DFT results

crystalline Pt₃Au/a-HfSiO₄ by r2SCAN (remark: a learned potential made the glass; this method failed its lab check) => effective workfunction Φ_eff 5.652 eV
crystalline ReTi/a-ZrO₂ by r2SCAN (remark: a learned potential made the glass; this method failed its lab check) => effective workfunction Φ_eff 3.899 eV
crystalline W₃HfC₄/a-HfO₂, with 7 O/nm² at the interface by r2SCAN (remark: a learned potential made the glass; this method failed its lab check) => effective workfunction Φ_eff 4.092 eV
crystalline AgCd/a-HfSiO₄ by r2SCAN (remark: a learned potential made the glass; this method failed its lab check) => effective workfunction Φ_eff 4.290 eV
crystalline Rh₃Pt/a-HfO₂, with 4.5 O/nm² at the interface by r2SCAN (remark: a learned potential made the glass; this method failed its lab check) => effective workfunction Φ_eff 5.597 eV
largely disordered Zn₃Ta/a-ZrO₂, with 4.5 O/nm² at the interface by r2SCAN (remark: a learned potential made the glass; this method failed its lab check) => effective workfunction Φ_eff 3.986 eV
NbRu on amorphous HfO2 by r2SCAN (remark: a learned potential made the glass; this method failed a lab check: effective work function on HfO₂) => effective workfunction Φ_eff 3.907 eV
crystalline NbTiN2 on amorphous HfSiO4 with 4.5 O/nm² between them by r2SCAN (remark: a learned potential made the glass; this method failed its lab check) => effective workfunction Φ_eff 5.227 eV
Ta₃Zr/a-HfSiO₄ by r2SCAN (remark: a learned potential made the glass; this method failed a lab check: effective work function on HfO₂) => effective workfunction Φ_eff 4.015 eV
crystalline Zr3AlN4 on amorphous ZrO2 with 4.5 O/nm² between them by r2SCAN (remark: a learned potential made the glass; this method failed its lab check) => effective workfunction Φ_eff 3.737 eV
largely disordered IrZr/a-ZrO₂ by r2SCAN (remark: a learned potential made the glass; this method failed its lab check) => effective workfunction Φ_eff 3.722 eV
crystalline Ag3W on amorphous HfO2 with 4.5 O/nm² between them by r2SCAN (remark: a learned potential made the glass; this method failed its lab check) => effective workfunction Φ_eff 5.279 eV
W₃Bi/a-Al₂O₃ by r2SCAN (remark: a learned potential made the glass; this method failed a lab check: effective work function on HfO₂) => effective workfunction Φ_eff 4.139 eV
crystalline W3ZrN4 on amorphous Al2O3 with 2 O/nm² between them by r2SCAN (remark: a learned potential made the glass; this method failed its lab check) => effective workfunction Φ_eff 5.356 eV
largely disordered Cr₃Ca/a-HfO₂ by r2SCAN (remark: a learned potential made the glass; this method failed its lab check) => effective workfunction Φ_eff 3.432 eV
IrRh/a-HfO₂ by r2SCAN (remark: a learned potential made the glass; this method failed a lab check: effective work function on HfO₂) => effective workfunction Φ_eff 4.820 eV